We ran r²SCAN+rVV10 on the etch step CHF3(g) → CHF2 (on 1 O and 1 Ti) + F (on 1 Ti) (CHF3 breaking its C-F bond) on tetragonal SrTiO$_{3}$(001) (clean, TiO$_{2}$-terminated) (lateral cell area of 1.21 nm²) and found that its F-C separation at the saddle point (bond broken in the reaction) is 2.14 angstrom and its ω$_{imag}$ at the TS, lower bound on its absolute value is 347 1/cm.